Computed values

Crystal	System	Functional	Remark	net number of Co atoms deposited per unit area per cycle at 100 °C [atoms/nm²]	net number of Co atoms deposited per unit area per cycle at 200 °C [atoms/nm²]
CoCp(CO)2 → N₂O thermal ALD of Co on Co(0001)	doses: 10 Pa for 2 s then 100 Pa for 10 s, with 5 s purges	a mean-field microkinetic model on r2SCAN+rVV10//rev-vdW-DF2 (worse than guessing on published processes)	this model missed its lab check; the model has no sink for the precursor's carbon, so any that stays limits growth; no growth of Co, with solid C favoured; that may be false, as this functional puts deposition too far uphill	0.00	0.00